DFT results

When BiInO3 in Pna21 is calculated with r²SCAN+D4 (remark: without LO-TO splitting), the highest Γ-point phonon frequency is 601 cm⁻¹.
We ran PBEsol on the Mg-Zn compound Mg2Zn3 in R-3m (remark: without LO-TO splitting) and found that its highest Γ-point phonon frequency is 246 cm⁻¹.
When Pb6HgS6Se in R3m is calculated with PET-OMat-S (machine-learned potential) (remark: doubtful: it relaxed to a cell whose proportions differ from the given one's by over 8%; without LO-TO splitting), the highest Γ-point phonon frequency is 227 cm⁻¹.
When In2Al3As3P2 in R3m ((0001)-plane biaxial strain: +1%, cell clamped out of plane) is calculated with PBEsol (remark: without LO-TO splitting), the highest Γ-point phonon frequency is 433 cm⁻¹.
We ran PBEsol on Ti2RhPtSi2 in P-6m2 (on the lattice of Ti2RhPtGa2) (remark: without LO-TO splitting) and found that its highest Γ-point phonon frequency is 300 cm⁻¹.
When KBaBiWO6 in F-43m is calculated with PBEsol (remark: without LO-TO splitting), the highest Γ-point phonon frequency is 841 cm⁻¹.
When the Ta-Cu compound Ta5Cu in Cmmm is calculated with HSE06 (remark: without LO-TO splitting), the highest Γ-point phonon frequency is 189 cm⁻¹.
When Ag2HgGeSe2Te2 in Fmm2 (-3% uniaxial strain along [100]) is calculated with r2SCAN (remark: without LO-TO splitting), the highest Γ-point phonon frequency is 247 cm⁻¹.
When AsSBr in P63mc is calculated with PET-OMat-S+D3(BJ) (machine-learned potential) (remark: without LO-TO splitting), the highest Γ-point phonon frequency is 326 cm⁻¹.
We ran SevenNet-0 (machine-learned potential) on the W-Pt compound WPt5 in P-62m (uniaxial strain ε = +3% along [1-100]) (remark: without LO-TO splitting) and found that its highest Γ-point phonon frequency is 126 cm⁻¹.
When the lanthanum cobalt boride LaCo2B2 in I4/mmm ((001)-plane biaxial strain: -3%, cell clamped out of plane) is calculated with PBEsol (remark: without LO-TO splitting), the highest Γ-point phonon frequency is 656 cm⁻¹.
We ran r2SCAN on Mg2ZnSe2Te in I-4m2 (in the Cd2ZnSe2Te lattice) (remark: without LO-TO splitting) and found that its highest Γ-point phonon frequency is 307 cm⁻¹.